Computed values

KLaTi2O6 (#38), shear strain of +2.25% between the [100] and [001] directions by PBE => mean nearest-neighbour (NN) spacing 2.054 Å, shortest K–neighbor distance in the first coordination shell 2.751 Å, distance from K to its farthest first-shell neighbor 2.999 Å
MgCdZn2O4 (#156), (0001) biaxial strain, ε = -2.25% by MACE-MPA-0 (machine-learned potential) => energy difference ΔE with respect to the unstrained lattice 6.948 meV/atom, average in-plane stress (tensile positive) -3.828 GPa
Mg3SnO4 (#65), lattice fixed to that of Mg3ZnO4 by PBE+D3(BJ) => theoretical E_g (direct) 1.043 eV
Ta2S5 (#59) by PBEsol => bulk modulus B_0 21 GPa